DFT results

HfZr<sub>2</sub>TiO<sub>8</sub> [I-4] | PBE | mean electron mass: 2.72 electron masses
ScPb2NbO6 [Pmm2], -1.5% biaxial strain in the (010) plane | PBE (remark: doubtful) | mean electron mass: 1.00 electron masses
Li<sub>2</sub>ZrWO<sub>6</sub> [R3] | PBEsol (remark: doubtful) | mean electron mass: 1.49 electron masses
Al4Se3S, sheet | PBE+D3(BJ) (remark: doubtful) | mean electron mass: 0.47 electron masses
SnCl<sub>4</sub> [P2/c], at the lattice parameters of ZrCl<sub>4</sub> | PBE | mean electron mass: 0.74 electron masses
Ba<sub>2</sub>ZrTiO<sub>6</sub> [P4/mmm] | PBEsol | mean electron mass: 0.58 electron masses
Zr<sub>6</sub>SiGeO<sub>16</sub> [C2] | PBE | mean electron mass: 1.60 electron masses
RbMgLaMoO<sub>6</sub> [F-43m] | revTPSS | mean electron mass: 1.01 electron masses
ScGaAlN<sub>3</sub> [I4mm] | revPBE (remark: doubtful) | mean electron mass: 0.30 electron masses
Ta2O5 [Cm], +1.6% uniaxial strain along [001], other dimensions held | PBE | mean electron mass: 2.25 electron masses
Mg<sub>2</sub>CdZn<sub>3</sub>O<sub>6</sub> [P3m1] | r2SCAN+D4 | mean electron mass: 0.29 electron masses
ordered In<sub>0.75</sub>Al<sub>0.25</sub>N [Pm], biaxial ε<sub>∥</sub> = -3%, (001) plane | PBEsol | mean electron mass: 0.08 electron masses